Simulation summary

gas-phase protolytic ligand exchange between NbF5 and CH3C(O)OH forming Nb(CH3C(O)O)F4 and HF
functional: r²SCAN-D4//ωB97X-D3(BJ)
remark: the same calculation in ωB97M-V missed its lab check on activation energies; the saddle lies below the separated products
ΔH‡(298 K) relative to separated reactants on the singlet surface: -15.8 kJ/mol

bare AlAs (110) surface, reaction GaCl(g) → GaCl* (adsorption of a growth species), computational cell spanning 1.36 nm^2
functional: r²SCAN+rVV10
change in the cell's outward dipole (with the molecule adsorbed, from the slab before adsorption): 0.08 e Å